Computed values

Compound, Space group, Case, Theory, Remark, Result
Ca₂Ir₂Si, C2/c, "r2SCAN structure, axes b < c < a", r2SCAN + Boltzmann transport with a constant mean free path, "this method missed its lab check; the bands' parts of the mean Hall coefficient nearly cancel, so unequal scattering could change even its sign; so anisotropic that a polycrystal's value can lie far from the mean", "ordinary RH at 295 K (low-field limit, directional average, negative if electron-like) 1.80 ×10⁻¹⁰ m³/C"
reaction AlH3(N(CH3)3)* → AlH3* + N(CH3)3* on Al-terminated θ-CuAl2(001) precovered with 2.2 dmap per nm², -, "1.83 nm² cell, dmap: 1-dimethylamino-2-propoxide", RPBE//rev-vdW-DF2, "the surface itself rearranges; no saddle, and the path may rise further; the top lies below the separated reactants or products", energy of the highest point on the proposed path relative to the gas-phase reactant 0.24 eV
substitutional F at the O site in a-InGaZnO with In:Ga:Zn = 2:1:3, -, "at an O site originally bonded to Ga at 1.86 Å, Zn at 1.99 Å, Zn at 2.07 Å, In at 2.24 Å", HSE06 (relaxed in HSE06), a learned potential made the glass; not checked against measurements; one site in one model, "energy of reaction of ½F₂ with the oxygen vacancy of charge 0 to give a filled site of charge +1 (Fermi level at the bottom of the conduction band, negative if energetically favourable) -3.29 eV"
bare Cu(111) surface, -, "reaction HfCpCl3 → Hf(C5H5)Cl2* + Cl* (HfCpCl3 = trichloro(cyclopentadienyl)hafnium) at a full inhibitor layer of butanethiol (bound by BuSH → C4H9S* + ½ H2; 6.1 per nm²), less one molecule per cell,, 1.48 nm² cell", rev-vdW-DF2//r2SCAN+rVV10, not checked against measurements, "saddle-point energy relative to the isolated reactants 2.35 eV; barrier height measured from the adsorbed state 2.85 eV; increase in TS energy caused by the inhibitor, relative to the uninhibited surface, each at its best site 2.93 eV"
"one Na atom on suspended single-layer 1H-WSe₂ with a vacancy cluster of one W plus three nearest-neighbour Se atoms, cut from the top face", -, -, rev-vdW-DF2 on r2SCAN+rVV10 geometries, not checked against measurements; leaving the opening costs more, "penetration barrier from above, relative to the landing site 1.15 eV; Ea for penetration of the sheet from below, from the landing site 1.09 eV"
SbF₂Br → SbFBr + F (gas phase), -, -, PBE0-D3(BJ)//ωB97X-D3(BJ), not checked against measurements, D_0 4.60 eV
gas-phase reaction MoHCp(CO)3 → MoHCp(CO)2 + CO, -, -, a collision-limit estimate on r2SCAN-D4//PBE0-D3(BJ) with Lindemann falloff, not checked against measurements; a ground state's spin is unsure, "log₁₀ kub (s⁻¹), upper bound at T = 300 °C and p(N₂) = 100 Pa -3.6"
IrTi, P4/mmm, r2SCAN structure, r2SCAN + spin-orbit coupling + Boltzmann transport with a constant mean free path, the same calculation in r2SCAN missed its lab check; the lattice has imaginary phonons at 295 K in one or more functionals; the mean Hall coefficient's sign depends on the scattering that is assumed, "weak-field ordinary Hall coefficient at 295 K with the magnetic field along the a axis 0.096 ×10⁻¹⁰ m³/C; ordinary Hall resistivity per unit field ρH/B at 295 K for weak B along c (negative for electron-like conduction) -1.07 ×10⁻¹⁰ m³/C; ordinary RH at 295 K (low-field limit, directional average, negative if electron-like) -0.293 ×10⁻¹⁰ m³/C"
the gas-phase dissociation ZrH2Cl2 → ZrH2Cl + Cl, -, -, ωB97M-V//ωB97X-D3(BJ), not checked against measurements; a structure keeps a stray imaginary mode, D_0 5.19 eV
"dried amorphous SiO₂ substrate with exposed, strained silicon sites and 1.4 × 10¹⁴ free OH groups per cm²", -, "O atom (in C3H5O2; bonded to C, and to Si of the surface) of reacted EtCOOH (split into C3H5O2 (on Si) and H (on O)), coverage 0.69 per nm²", PBEsol ΔSCF on r2SCAN+rVV10 geometries, "not checked against measurements; one small patch, and a learned potential made the glass; the surface is metastable, as it has a lower form; other products may be lower", core-level O 1s binding-energy shift (relative to O bonded to C in gaseous EtCOOH) 0.95 eV
*CH₃N(CH₃)CH₂CNCH₃ → *CH₃NCCH₂ + *N(CH₃)₂ on the Si-terminated (111) facet of CoSi₂, -, -, r2SCAN+rVV10//rev-vdW-DF2, not checked against measurements, energy of reaction with all species adsorbed separately -0.61 eV
a parallel bilayer of MoSe2 on WSe2 in AbA CaC stacking, -, "sites lettered from the bottom, anions in capitals, strained to a common lattice", rev-vdW-DF2, not checked against measurements, electrostatic potential step Δφ across the slab (vacuum above minus below) 12.9 mV; frequency of the shearing vibration between rigid layers 16.2 cm⁻¹; LB mode frequency (rigid-layer approximation) 27.5 cm⁻¹
bare Mo(110), -, "Mo(C6H6)2 adsorbed on a full inhibitor layer of bis(dimethylamino)dimethylsilane (bound by SiMe2(NMe2)2 → SiC6H17N2* + ½ H2; 2.0 per nm²), less one molecule per cell,, 1.54 nm² cell", rev-vdW-DF2//r2SCAN+rVV10, "not checked against measurements; a structure isn't fully relaxed; its electronic state is in doubt; the inhibitors move aside, over an unknown barrier", "adsorption energy for molecular (undissociated) adsorption, negative if favorable -2.35 eV"
Ti, P6₃/mmc, "slip by 1/3[1-100] on the (0001) plane, under 2% tensile biaxial strain in the plane", RPBE on r2SCAN geometries, not checked against measurements, "unstable stacking-fault energy, relaxed only along the normal 412 mJ/m²; generalized stacking fault energy (GSFE) at the end of the slip path, relaxed only normal to the fault plane 314 mJ/m²"
the reaction RhI* → Rh* + I* on Al/Rh-terminated RhAl(110), -, -, rev-vdW-DF2, this method missed its lab check, barrier height from the adsorbed reactant to the transition state 0.37 eV
InGaZnO4, P2/m, "Al on Ga's site next to interstitial F, Ga and Zn ordered in rows, charge +2, spin 3/2, about C1 symmetry, nucleus: Ga with 5 O at 1.89 to 2.10 Å, 4.38 Å from the atom with the most spin", PBEsol on HSE06 geometries, the isotropic part lacks core polarization, isotropic hyperfine parameter a(⁶⁹Ga) -23.2 MHz; ⁶⁹Ga anisotropic hyperfine parameter b (A∥ = a + 2b) -0.32 MHz
aqueous-phase Si–O bond scission in the SiO₂ cluster model Si(OSiH₃)F₂-OSiH₃ by HF in the presence of H₃PO₄, -, "3 further explicit waters, etchant at 1 mol/L, its parts already together, associative path", r2SCAN-D4/SMD//B3LYP-D4, this method missed its lab check, "ΔG(separated reactants → reactant complex) at 25 °C 33.8 kJ mol⁻¹; Gibbs free energy of the first transition state (Si-F bond formation) relative to the separated reactants at 25 °C 47.2 kJ mol⁻¹; relative free energy ΔG of the adduct IM1 at 25 °C (separated reactants taken as zero) 19.1 kJ mol⁻¹; ΔG of the second intermediate vs. separated reactants (adduct, 25 °C) 33.0 kJ mol⁻¹; free energy at 25 °C of the third activated complex (cleavage of the Si-O bond) with the separated reactants taken as zero 43.9 kJ mol⁻¹; Gibbs free energy of the product complex relative to the separated reactants at 25 °C 27.0 kJ mol⁻¹"
pair of neutral Ga and Xe atoms in vacuum, -, "lowest electronic state found, positive if the Xe end is positive", scalar-relativistic r2SCAN, -, dipole at 2.2 Å internuclear separation 3.74 D; dipole at 2.4 Å internuclear separation 3.11 D; dipole at 2.6 Å internuclear separation 2.51 D; dipole at 2.8 Å internuclear separation 1.97 D; dipole at 3 Å internuclear separation 1.50 D; dipole at 3.25 Å internuclear separation 1.04 D
bare W(110), -, "reaction Mo(NMe2)4 → C8H23MoN4* + H* (by C-H scission; Mo(NMe2)4 = tetrakis(dimethylamido)molybdenum) at a full inhibitor layer of aniline (bound by aniline → C6H6N* + ½ H2; 2.0 per nm²), 1.48 nm² cell", optB88-vdW//r2SCAN+rVV10, not checked against measurements, "reaction energy to the adsorbed products, relative to the separated reactants -1.23 eV"
(100) LiF surface, -, "ligand transfer F* + AlCl(CH3)2 → CH3* + AlFCl(CH3), which hands CH3 to a top Li atom (originally bonded to 5 F), 1.18 nm² cell", ωB97M-V//r2SCAN+rVV10, not checked against measurements, "adsorption energy before reaction (negative if bound) -1.38 eV; energy change of reaction, separated reactants to products after desorption 1.62 eV; reaction energy before product desorption, relative to the separated reactants 0.04 eV; E_des(product) 1.58 eV"
amorphous In-Zn oxide (In:Zn = 2:1), -, "O atom (bonded to 3 In and 1 Zn at 2.05 to 2.25 Å), defect-free, quenched sample 2", LAK on r2SCAN geometries, such values missed their lab check; a learned potential made the glass, C_Q (e²qQ/h) of ¹⁷O -1.40 MHz
amorphous Si3N4 with 4.3 NH2 and 4.3 NH per nm², -, "full inhibitor layer of 1,2-ethanedithiol (bound by ethanedithiol + NH2* → C2H5S2* + NH3), 1.16 nm² cell, 3.4 molecules per nm²", ωB97M-V//r2SCAN+rVV10, r2SCAN+rVV10 missed its lab check on layers' densities and losses; one patch of a glass that a learned potential made; the slab has a lower form; this layer may not form, mean energy of reaction per molecule -0.33 eV; adsorption reaction energy of the weakest-bound molecule in the layer (negative = exothermic) -0.32 eV
HN(CH₃)₂ on the Si-terminated PtSi(011) surface (axes b < a < c), -, -, detailed balance with unit sticking on optB88-vdW//rev-vdW-DF2, the same calculation in rev-vdW-DF2 missed its lab check on binding energies, log10 k_des (s⁻¹) at 200 °C 0.3; log10 k_des (s⁻¹) at 300 °C 3.2; log10 k_des (s⁻¹) at 400 °C 5.2
the gas-phase dissociation GaH(OEt)⁻ → GaH + OEt⁻, -, -, ωB97M-V//ωB97X-D3(BJ), not checked against measurements, D(0 K) 2.22 eV